First-principles data

reaction MoO2I2* + H* → MoO2I* + HI* on the Mo(321) surface by RPBE//rev-vdW-DF2 (remark: only an estimate, as no saddle converged; the top lies below the separated reactants or products) => activation barrier from the separately adsorbed reactants 1.95 eV
reaction 6 Al(N(CH3)2)3(g) + 1/2 [ScI3]2(g) → Al3Sc(s) + 3 AlI(g) + 18 CH3NCH2(g) + 9 H2(g) by ωB97M-V with measured sublimation enthalpies and rev-vdW-DF2's formation energy of the solid (remark: this method missed its lab check) => reaction enthalpy at 298 K 29.65 eV
4H-SiC (P63mc), iron replacing silicon, 4H polytype, charge +2, spin 1, on the hexagonal site of Si, about C3v symmetry, nucleus: C with 4 Si at 1.87 to 1.90 Å, 3.61 Å from the atom with the most spin, mean of 9 alike by PBEsol on HSE06 geometries (remark: may be spin-contaminated) => isotropic ¹³C hyperfine coupling a 0.96 MHz, axial ¹³C hyperfine coupling b (A∥ = a + 2b) 0.68 MHz, net spin on the atom (in its Voronoi cell) 0.005 electrons
cyclo[CCH2CH2CHCHCHCH2CH]* on Al-terminated θ-CuAl2(001) by rev-vdW-DF2 => shortest bond from adsorbate C to surface Al 2.01 Å, longest C-C bond length within the adsorbate 1.55 Å
the reaction Ti(CH3)Cl2* → Ti(CH3)Cl* + Cl* on Al-terminated γ-TiAl(110) by harmonic transition-state theory on optB88-vdW//rev-vdW-DF2 (remark: the same calculation in rev-vdW-DF2 missed its lab check on barriers; no saddle was found on the path) => log10 of the forward rate constant in s⁻¹ (200 °C) 9.7, log10 of the forward rate constant in s⁻¹ (300 °C) 10.4, log10 of the forward rate constant in s⁻¹ (400 °C) 11.0, log10 of the backward rate constant in s⁻¹ (300 °C, per site at unit coverages) 13.1
SiCl4 adsorbed on bare anatase TiO2(001), coverage 0.78 per nm², reacted: split into SiCl3 (on O and Ti) and Cl (on Ti), 1 Si-Cl bond opened by ωB97M-V//r²SCAN+rVV10 (remark: not checked against measurements; the real surface's reconstruction is left out; other products may be lower) => reactive adsorption energy from the gas (negative if exothermic) -2.78 eV
elementary step *Cp → *cyclo[CCHCHCHCH] + *H on the Ni/Si termination of NiSi(111) by optB88-vdW//rev-vdW-DF2 (remark: not checked against measurements) => reaction energy (each species adsorbed separately) 0.28 eV
amorphous In-Ga-Zn oxide (In:Ga:Zn = 1:1:2), O atom (neighbours Ga at 1.87 Å (which has 4 O), Zn at 2.01 Å (4 O), Ga at 2.15 Å (5 O), In at 2.22 Å (5 O)), defect-free, quenched sample 3, 1 eV broadening, energy scale calibrated to ZnO's measured peak by r²SCAN with half a core hole (remark: such values missed their lab check; a learned potential made the glass) => onset of the O K-edge absorption (where the cross-section reaches 0.25 Mb) 532.28 eV, centroid of the O K-edge absorption (over 528 to 548 eV) 538.92 eV, peak energy of the O K-edge absorption (1st of 3 peaks) 534.4 eV, peak energy of the O K-edge absorption (2nd of 3 peaks) 536.1 eV, peak energy of the O K-edge absorption (3rd of 3 peaks) 538.0 eV
gas-phase dissociative electron attachment e⁻ + In(CH2tBu)Cl2 → InCl2⁻ + CH2tBu by PBE0-D3(BJ)//ωB97X-D3(BJ) (remark: not checked against measurements) => thermochemical threshold energy at 0 K -0.67 eV
bare Cu(111), C atom (in C2H5; bonded to 2 H and C, and to 3 Cu of the surface) of reacted ZnEt2 (split into C2H5Zn (on Cu) and C2H5 (on Cu)), coverage 0.67 per nm² by PBEsol ΔSCF on r²SCAN+rVV10 geometries (remark: its lab check passed, but had no case like this; other products may be lower) => core-level C 1s binding energy (from the Fermi level, calibrated to one measured line) 283.84 eV
reaction RuO4* → RuO3* + O* on Al-terminated RuAl(100) precovered with 2.8 CH3CH(CH2)CH3 per nm², surface cell area 1.07 nm² by harmonic transition-state theory on r²SCAN+rVV10//rev-vdW-DF2 (remark: the same calculation in rev-vdW-DF2 missed its lab check on clean surfaces' barriers; the barrier may be too high, as the path starts above the reactants' lowest state; no saddle, and the path may rise further; may be too fast, as any rise to the separated fragments isn't counted) => log10 of the reaction probability per collision from the gas (300 °C, if the layer doesn't block it) 0.0
lone Ni atom on free-standing graphene with a six-atom hole made by deleting a single ring by rev-vdW-DF2 on r²SCAN+rVV10 geometries (remark: the same calculation in r2SCAN+rVV10 missed its lab check) => binding energy (at its deepest site, against the free atom, positive if bound) 6.88 eV, energy relative to an adatom on the pristine sheet (at its deepest site) -5.37 eV
the reaction HCl* → Cl* + H* on W(110) by r²SCAN+rVV10//rev-vdW-DF2 (remark: not checked against measurements) => reaction energy (each species adsorbed separately) -2.64 eV
a free-standing (011) film of 6 cation layers cut from polar orthorhombic (Pca21) Hf0.5Zr0.5O2, polar axis c, Hf and Zr in alternate planes, with 3 H2O taken up on each face and 1 × (H⁺ taken off on the positive face and H⁺ added on the negative face) per 37 Å² cell by HSE06 on r²SCAN+rVV10 geometries (remark: not checked against measurements; some molecules are loosely bound and turn easily; sensitive to the arrangement of H; the k-mesh can miss a band edge) => electron affinity (from the bulk band edge, polarization's positive face) 1.52 eV, electron affinity (from the bulk band edge, polarization's negative face) 1.74 eV
gaseous RhBr(CO)2, name: bromodicarbonylrhodium by CCSD(T)//ωB97X-D3(BJ) (remark: not checked against measurements) => vertical ionization energy 9.49 eV, adiabatic ionization energy 9.22 eV, vertical electron affinity 1.85 eV, adiabatic electron affinity 2.37 eV, anion vertical detachment energy 2.83 eV
Si3N4(0001) (β phase, starting termination 6.0 F/nm² and 6.0 NH/nm², then N → 3 F at 2.7 sites/nm²), reaction N(surface) + 3/2 F2(g) → 3 F(surface) + 1/2 N2(g), 1.50 nm² surface cell by HSE06//r²SCAN+rVV10 (remark: not checked against measurements; a rebuilt layer, which a real surface needn't reach; this coverage is unstable against its neighbours, or a lower structure was missed) => mean reaction energy (from zero up to this coverage) -9.56 eV